Computed values

r2SCAN+rVV10 gives the reaction GeH4(g) + Cl* → H* + GeH3Cl(g) (exchange with a surface group; the two bonds swap partners) at a surface Ge atom next to Si on Cl/Si(001)-(2×1) (2.36 nm² supercell) a d_H-Ge (new bond, final state) of 1.53 Å.
r2SCAN+rVV10 predicts that the reaction SiH4(g) + Cl* → H* + SiH3Cl(g) (exchange with a surface group; the two bonds swap partners) at a surface Ge atom on Cl/Ge(001)-(2×1) (2.56 nm² supercell) has a d_H-Ge (new bond, final state) of 1.53 Å.